Mg2HgZn2Te5 (space group R3m)
functional: PET-OMat-S (machine-learned potential)
bulk modulus: 36 GPa

RbKS (space group F-43m)
functional: PET-MAD-S 1.6 (machine-learned potential)
bulk modulus: 19 GPa

MoAl2 (space group Cmmm)
functional: PBEsol
bulk modulus: 151 GPa

Cd3Hg3Se5Te (space group P3m1)
functional: PET-OMat-S (machine-learned potential)
bulk modulus: 41 GPa